Al2GeS (I-42d) by SG4 → C13 52.68 GPa, C33 101.1 GPa, C44 41.29 GPa, Hill-averaged Poisson ratio 0.300, polycrystalline longitudinal sound velocity 5.998 km s⁻¹, polycrystalline transverse sound velocity 3.208 km s⁻¹